Compound & System & Method & Remark & Ionization energy of occupied level 14, counted from the highest, degenerate levels grouped [eV] & Ionization energy of occupied level 15, counted from the highest, degenerate levels grouped [eV] & Ionization energy of occupied level 16, counted from the highest, degenerate levels grouped [eV] \\
\hline
gaseous ZnMe(NSi2H6) & name: (disilylamido)(methyl)zinc & G0W0@ωB97X-D3(BJ)//ωB97X-D3(BJ) & not checked against measurements & 18.4 & 22.2 & 25.1 \\